Simulation summary

crystal, symmetry, functional, remark, energy of mixing from Pb4STe3 and Pb4SSe3 in the P4/mmm structure [meV/atom]
ordered PbS0.25Te0.25Se0.5, P4/mmm, SCAN, doubtful: it includes the strain energy of another functional's geometry, 9.870
ordered PbS0.25Te0.5Se0.25, I4/mmm, MS1, doubtful: it includes the strain energy of another functional's geometry, 9.461